formula  space group  case  method  MLIP transition-state energy for NH₃ dissociation on MLIP-relaxed structures [eV]  MLIP molecular adsorption energy of NH₃ (MLIP-relaxed structures) [eV]  machine-learned force field (MLFF) energy of side-by-side NH₃ dissociation products at MLFF-optimized geometries [eV]
YNiGa₂ (010)  Cmcm  -  PET-MAD  -0.15  -1.07  -1.31
HfNiP  Pnma  (012) surface  PET-MAD  -0.93  -1.57  -2.27
LaNiIn₂ (010)  Cmcm  -  PET-MAD  -0.10  -0.83  -1.29
ThFe2Si2  I4/mmm  (001) surface  PET-MAD  -0.24  -1.10  -1.56
ThZnSbN (102)  P4/nmm  -  PET-MAD  -0.43  -1.06  -0.94
LiThSnSb (001)  P4/nmm  -  PET-MAD  0.23  -0.83  -1.12
BaCoN (110)  Cmcm  -  PET-MAD  -0.07  -0.68  -0.46
ZrBeSi  P63/mmc  (10-12) surface  PET-MAD  -0.66  -1.34  -2.24
CaNi₂Zn₃ (101̄0)  P6/mmm  -  PET-MAD  0.20  -0.75  -1.64
LaCoGe (010)  Pnma  -  PET-MAD  -0.30  -1.00  -1.29
NaSrMgAg  P4/nmm  (001) surface  PET-MAD  0.33  -0.63  -1.19